Calculated properties

Pb5Cu(SeO3)4Cl4 in C2/c by r²SCAN → magnetic moment 0.00 μB per atom
Ca3Ir4Al7 in C2/m, monoclinic by r²SCAN → C44 51.4 GPa, C55 34.7 GPa, C66 47.0 GPa, C15 -5.7 GPa, C25 9.0 GPa, C35 7.0 GPa
La2MgIn9 in P4/mmm, tetragonal by r²SCAN (remark: metallic, and in good metals electrons carry most of the heat) → K/μ 2.17, speed of sound (longitudinal) 3.43 km s⁻¹, S-wave velocity VS 1.83 km s⁻¹, average sound velocity 2.05 km s⁻¹, Debye temperature TD 205 K, κph,min 0.45 W m⁻¹ K⁻¹
BaMgSnAs2 in Cmc21 by r2SCAN+rVV10 → 5p orbital population per Ba atom (occupied states) 6.0, Ba 5p-band center vs. VBM (occupied states) -13.43 eV, 5s orbital population per Sn atom (occupied states) 1.7, Sn 5s-band center vs. VBM (occupied states) -6.35 eV, 5p orbital population per Sn atom (occupied states) 2.4, 4s orbital population per As atom (occupied states) 1.7